First-principles data

With r²SCAN, we obtain for MgPd4Te (No. 38) an unscreened intraband plasma energy of 4.91 eV, a smallest eigenvalue of the unscreened plasma frequency tensor of 4.10 eV, a −ε_1/ε_2 at 633 nm of 0.18, a solar absorptivity of the opaque material of 40 %, a visible transmittance T_vis at a film thickness of 10 nm of 25 % and a width of the energy range where the principal components of Re ε differ in sign of 0.00 eV.

With r²SCAN, we obtain for Ti2PdAu (No. 123) an unscreened intraband plasma energy of 4.93 eV, a smallest eigenvalue of the unscreened plasma frequency tensor of 4.81 eV, a lowest plasmon excitation energy of 11.21 eV, a −ε_1/ε_2 at 633 nm of 0.27, a solar absorptivity of the opaque material of 38 % and a visible transmittance T_vis at a film thickness of 10 nm of 30 %.